Simulation summary

Crystal, Case, Method, Remark, Infrared intensity per cell for polarization perpendicular to the surface [km/mol]
"SiO2(101) (α-cristobalite, 4.9 single silanols/nm²)", "band of the rock of CH3 bonded to Si (mixed with the antisymmetric Si-C stretch of CH3 bonded to Si; the 2nd highest in wavenumber of 3 such; 2 modes per cell) at the reacting site before the step O-SiMe3* + InMe3 → O-InMe2* + SiMe4 (earlier: SiMe3(NMe2) binds at O-H and loses NMe2 as HNMe2), 1.6 nm² cell", r2SCAN+rVV10, not checked against measurements, 0.0